Computed values

Within rev-vdW-DF2, a parallel bilayer of H-MoTe2 in AbA AbA stacking (vertical pressure Pz = 8 GPa, site labels in bottom-up order, uppercase anions) (remark: not checked against measurements; sensitive to the choice of valence shells) is found to have an enthalpy relative to AbA BcB stacking of 463.57 meV per unit cell and an interlayer distance between facing atomic planes of 3.537 Å. the product complex for the gas-phase ligand-exchange reaction Si(OCH3)4 + Al(CH3)3 → Si(CH3)(OCH3)3 + Al(CH3O)(CH3)2 (S = 0) was studied in ωB97X-D3(BJ), where its ΔS with respect to the free reactants at 298 K and 1 bar equals -183.6 J/(mol K), its length of the additional O-Al bond between the two reactants equals 1.93 Å, its Mayer bond index of the additional O–Al bond joining the two reactants equals 0.48 and its Hirshfeld partial charge summed over the first reactant's atoms equals 0.04 e. Within RPBE//rev-vdW-DF2, the reaction TiCpNCl* → TiCpN* + Cl* on N/Ti-terminated TiN(100) (remark: this method puts whole depositions too far uphill) is found to have a ΔEr (each adsorbed species calculated separately) of 0.65 eV. Within GGA-PBEsol, the Σ3 [1-10] asymmetric tilt grain boundary joining the (22-1) and (001) planes in rocksalt TiC (remark: not checked against measurements) is found to have a grain boundary energy of 2.207 J/m^2. a single gas-phase pair of neutral Al and Ti atoms (lowest-energy electronic solution found, vs. two non-interacting atoms) was studied in scalar-relativistic MP2 (remark: not checked against measurements), where its interatomic potential at 0.45 Å equals 867.0 eV, its interatomic potential at 0.5 Å equals 638.9 eV, its interatomic potential at 0.6 Å equals 375.7 eV, its interatomic potential at 0.7 Å equals 242.0 eV, its interatomic potential at 0.9 Å equals 109.2 eV and its interatomic potential at 1 Å equals 70.84 eV. the gas-phase ion-pair formation e⁻ + MgMe → Mg⁺ + CH3⁻ + e⁻ was studied in B2GP-PLYP-D3(BJ)//ωB97X-D3(BJ) (remark: not checked against measurements), where its 0 K thermochemical threshold energy equals 8.62 eV. Within DFT-LDA, wurtzite Al0.75Sc0.25N doped with Zr (6.25% of cation sites), charge-compensated by cation vacancies (2.08% of cation sites) ((0001) epitaxial film, -3% biaxial strain, alloy modeled by one Al32Sc12Zr3N48 SQS) (remark: not checked against measurements) is found to have an ε⊥^S (static, E ⊥ c) of 9.87 and an εzz (static, z ∥ c) at constant strain of 13.78. Within ωB97X-D3(BJ), gaseous HfCl4(NH3) (name: amminetetrachlorohafnium) is found to have a distance from the Hf centre to the nearest ligand Cl atom of 2.342 Å, a longest centre–ligand distance r_max(Hf–Cl) of 2.354 Å, a d(Hf–N) of 2.394 Å, a smallest chlorine–hafnium–chlorine angle of 99 °, a ∠(Cl–Hf–Cl)_max of 118 ° and a smallest angle between Hf–Cl and Hf–N bonds at the same Hf atom of 81 °. One impact of a neutral 25 eV F atom on fluorinated monoclinic HfO2(-111) with 18.3 × 10¹⁴ F atoms/cm² (incident along the normal, on a line that passes 1.14 Å from F 1.0 Å above the top and 1.30 Å from Hf 0.5 Å below the top, slab at 0 K) was studied in r2SCAN+rVV10 on r2SCAN geometries (remark: not checked against measurements; one trajectory, not a mean), where its lasting energy change (of the relaxed slab holding the F and whatever left it, at rest, over the untouched slab and the free projectile) equals -0.67 eV. Within HSE06 on r2SCAN geometries, an In atom (bonded to 5 O; to 6 O without the defect; 2.87 Å from the defect) at interstitial H (charge -1; as H on metal; nearest metals Zn at 1.7 Å, In at 1.9 Å, Zn at 2.7 Å, In at 2.9 Å and Ga at 3.3 Å) in am-InGaZnO4 (remark: such values missed their lab check, which had only other elements; a learned potential made the glass; usually not the lowest form at this charge; includes a lasting rearrangement of the glass) is found to have a C_Q(¹¹⁵In) of 134 MHz. Within ωB97X-D3(BJ), gaseous BMe2(iPr) (name: isopropyldimethylborane) is found to have a zero-point vibrational energy of 4.668 eV. Within r2SCAN+rVV10 with HSE06 band edges, Re incorporated on the Sn sublattice in alpha-SnO (remark: an unsure finite-size correction; spin-orbit coupling matters here, and is left out; less sure for a partly filled d or f shell; a charge may not be stable; this method missed its lab check) is found to have a trap level Et − Ev (1+/0) of 0.03 eV and a trap depth Ec − Et (1+/0) of 0.25 eV. the dissociation of adsorbed CHNH into adsorbed CNH and H on Rh(111) was studied in RPBE//rev-vdW-DF2, where its Ea from the adsorbed reactant equals 0.73 eV. the N2 interstitial in amorphous In-Zn oxide with a cation ratio of In:Zn = 1:1 (next to a void, where at charge 0 it settles as molecular N2, one N forming a 2.41 Å bond to In and the other lacking metal bonds, Fermi level at the bottom of the conduction band, N2 gas as the reference state) was studied in HSE06 (relaxed in HSE06) (remark: a learned potential made the glass; not checked against measurements; without dispersion; one site in one model), where its formation energy in charge state 0 equals 1.53 eV. Within HSE06 on r2SCAN geometries, a Zn atom (bonded to 3 O and 1 H; to 4 O without the defect; 1.67 Å from the defect) at interstitial H (charge -1; as H on metal; nearest metals Zn at 1.6 Å, Zn at 1.7 Å, Ga at 3.1 Å, In at 3.3 Å and In at 3.3 Å) in amorphous InGaZnO_x (In/Ga/Zn molar ratio 3/1/2) (remark: such values missed their lab check; a learned potential made the glass; usually not the lowest form at this charge) is found to have a C_Q(⁶⁷Zn) of -17.8 MHz. Within HSE, interstitial Ge (Ge_{i}) in zinc-blende SiGe (space group F-43m) (ordered compound, not a random alloy, M_tot(q = +2) = 0 μB, M_tot(q = +1) = 1 μB) (remark: one charge is never the lowest (negative U); from an extrapolated curve; such barriers missed their lab check, and real ones can be far lower) is found to have an Eb,n (classical, CC diagram, q = +2 before capture) of 0.23 eV and a classical hole-capture energy barrier from the crossing of the configuration-coordinate curves, initial charge +1 of 1.85 eV.